Simulation summary

Q: What does r²SCAN give for trigonal CaMg2Sb2 (space group P-3m1)?
A: The E_f is -0.9 eV/atom.

Q: What does r2SCANh give for tetragonal Be2GeS4 (space group I-42m)?
A: The E_f is -0.9 eV/atom.

Q: What does r2SCAN+U give for tetragonal ZnCrTeO6 (space group P4_2nm)?
A: The E_f is -1.6 eV/atom.

Q: What does r²SCAN give for orthorhombic Cu3TaSe2S2 (space group Cmm2)?
A: The E_f is -0.7 eV/atom.

Q: What does r²SCAN give for rhombohedral NiZr(BO3)2 (space group R-3)?
A: The E_f is -2.6 eV/atom.

Task: estimate the r2SCAN+U result for MgAl2TiO6 (space group R3).
Answer: E_f -3.3 eV/atom

Q: What does r2SCAN+rVV10 give for ilmenite-type KSbO3?
A: The E_f is -1.8 eV/atom.

Q: What does PBEsol give for cubic Mg4RhAu6Ga6 (space group Im-3m)?
A: The E_f is -0.5 eV/atom.